DFT results

crystal, system, method, remark, "defect formation energy ΔHD,q (q = 0, EF = EV) [eV]", defect formation energy at mid-gap [eV]
luzonite-type Ga3AlAs4, "Er dopant on an Al site, ordered alloy, under the most favorable growth conditions for the defect, Δμ_Er = -2.62 eV and Δμ_Al = -0.34 eV relative to the elemental phases", r2SCAN with HSE06 band edges, the guest's 4f shell is frozen; not checked against measurements, 2.22, 2.22